First-principles data

When Li2Na2SeTe (P4mm) is calculated with LDA, the volume is 22.4 Å³ per atom.